Computed values

Crystal, Symmetry, Case, Functional, Remark, Result, measured
ordered In0.5Al0.5I2, "P21/m, no. 11", "neutral I monovacancy (site 4 of 6), cell size N_atoms = 24", r²SCAN+rVV10, -, total spin magnetic moment of the cell 1 μB; highest spin magnetic moment among all atomic sites 0.305 μB, -
Ca3Mg4, P63/m, "(0001) surface, 10.9 Å film", PBEsol, doubtful, density of electronic states g(E) within roughly 0.2 eV on either side of the Fermi level 0.923 states/eV per atom, -
orthorhombic Sb2Se3, Pnma, "sheet, 2 layers", HSE06@PBE, -, theoretical band-gap energy 1.22 eV, bulk Sb2Se3 (Pnma): band gap = 1.2 eV (300 K)
Au1 Cu4 U1, "F-43m, no. 216", -, PBEsol, not the ground state, density of electronic states g(E) within roughly 0.4 eV on either side of the Fermi level 1.435 states/eV per atom; electron spin polarization in an energy window around EF 70.17 %; highest spin magnetic moment among all atomic sites 1.311 μB, -
As2 Hf6 V1, "P31m, no. 157", "Nb atom occupying a Hf lattice site (12-fold site), 1 in every 18 substituted", LDA, doubtful: it includes the strain energy of another functional's geometry, ΔE_sub 0.08 eV, -
In4SiGeS10, P1, -, HSE06, -, density 3.205 g/cm3; ⟨dNN⟩ 2.247 Å; lattice parameter a 7.314 Å; unit-cell parameter b 7.608 Å; lattice constant c 10.12 Å; mean Ge–neighbor distance (4 nearest neighbors) 2.231 Å, -
Al2 As7 B3 Ga2, "I-4m2, no. 119", -, LDA, doubtful: it includes the strain energy of another functional's geometry, heat of formation -0.08 eV atom⁻¹, -
Ge1 La2 Rh3, "P63/mmc, no. 194", -, r2SCAN, -, lattice parameter a 5.680 Å; lattice constant c 8.167 Å; density 9.593 g/cm3; ⟨dNN⟩ 2.756 Å; shortest interatomic distance 2.616 Å, -
C2 P1 Sn1 Ti4, "P-6m2, no. 187", "W atom occupying a Ti lattice site (site 2 of 2), 1 in every 16 substituted", PET-OMAD-S (machine-learned potential), -, ΔE_sub 1.36 eV, -
MgSn2As2, R-3m, "(11-20) surface, 4.0 Å film", SG4, doubtful: the gap is so narrow that the bands may be crossed or inverted, theoretical band-gap energy 0.02 eV, -
F2 Fe1 Mn1 Se2, "Pm, no. 6", -, TM, -, density of electronic states g(E) within roughly 0.4 eV on either side of the Fermi level 0.675 states/eV per atom; electron spin polarization in an energy window around EF -7.55 %; highest spin magnetic moment among all atomic sites 3.826 μB, -
As4 Ir3 Ru1 Sc2, "C222, no. 21", -, M11-L, -, density of electronic states g(E) within roughly 0.4 eV on either side of the Fermi level 0.521 states/eV per atom, -
Sc2 Ti1 Zn3, "P4/mmm, no. 123", "(110) facet, slab thickness = 13.7 Å", PBEsol, -, γ_surf 1.61 J m⁻², -
SrPtPoO6, P312, "neutral O vacancy, 27-atom cell, from the pure elements", LDA, doubtful: it includes the strain energy of another functional's geometry, formation energy 2.63 eV, -
Cu1 Ge1 Sc1, "P-62m, no. 189", "In atom occupying a Ge lattice site (next to 6 Cu and 3 Sc), 16.7% In substitution", PBEsol, -, density of electronic states g(E) within roughly 0.4 eV on either side of the Fermi level 0.337 states/eV per atom, -
Ir4 Nb5 Pd1, "P4/mmm, no. 123", "(101) facet, slab thickness = 8.4 Å", PBEsol, -, density of electronic states g(E) within roughly 0.2 eV on either side of the Fermi level 0.878 states/eV per atom, -
InP, P42/mnm, "(001) surface, 14.6 Å film", Vashishta (force field), -, γ_surf 0.54 J m⁻², "InP (F-43m): surface energy = 0.86 J/m² (single crystal, (110) face, indentation bend fracture)"
I5 In2 Tl3, "C2/m, no. 12", "neutral antisite In on the Tl sublattice (site 2 of 2), 30-atom supercell, elemental reference states", optB88-vdW, doubtful: it includes the strain energy of another functional's geometry, formation energy 0.29 eV, -
C2 Ge1 Nb4 Si1, "P-6m2, no. 187", -, r²SCAN+D3(BJ), -, heat of formation -0.65 eV atom⁻¹, -
Ag2 Al1 Ga1 Se8 Zn4, "Amm2, no. 38", -, HSE06, -, mean Ga–neighbor distance (4 nearest neighbors) 2.416 Å, -
orthorhombic LaYO3, -, -, B3PW91, -, theoretical band-gap energy 6.58 eV, -
W4Pt5Cu, P4/mmm, -, optPBE-vdW, -, density of electronic states g(E) within roughly 0.2 eV on either side of the Fermi level 0.639 states/eV per atom, -
YPd2ZnGa2, P-3m1, "(11-20) surface, 8.5 Å film", PBEsol, doubtful, density of electronic states g(E) within roughly 0.2 eV on either side of the Fermi level 0.473 states/eV per atom, -
Al1 Ga1 Se3, "Cmc21, no. 36", -, rVV10, -, average volume per atom 23.8 Å3/atom, -
L10 VIr, P4/mmm, -, HSE12s, -, density of electronic states g(E) within roughly 0.4 eV on either side of the Fermi level 0.778 states/eV per atom, -
Ge2 La1 Rh1, "Cmcm, no. 63", "(001) facet, slab thickness = 4.3 Å", r2SCAN, -, γ_surf 1.17 J m⁻², -
CaMnSb2, P4/nmm, "(101) surface, 11.9 Å film", optB86b-vdW, not the ground state; doubtful: it includes the strain energy of another functional's geometry, γ_surf 0.78 J m⁻², -
Ti3Ir2NiIn2Al, -, "(010) film, about 13 Å thick (on the ordered crystal's own axes), with Ga for the outermost In", r2SCAN, -, density of electronic states g(E) within roughly 0.2 eV on either side of the Fermi level 0.575 states/eV per atom, -
Fe5 Sn1, "P-3m1, no. 164", "neutral antisite Sn on the Fe sublattice (next to 8 Fe and 3 Sn), cell size N_atoms = 36", HSEsol, doubtful, total spin magnetic moment of the cell 79.69 μB, -
4H-AgI, -, "2D slab, 1-layer slab", rVV10, -, energy of cleavage 0.30 J m⁻², -
C1 Cr1 N1 Nb1, "R3m, no. 160", "(11-20) facet, slab thickness = 6.1 Å", HSE12s, "doubtful: the run may have ended in a false, metastable or unconverged electronic or spin state", magnetic moment per atom 0.29 μ_B/atom, -
Nb1 Se1 Ti1, "P4/nmm, no. 129", "2D slab, number of layers: 2", r²SCAN+D3(BJ), -, E_vac − EF 4.39 eV, -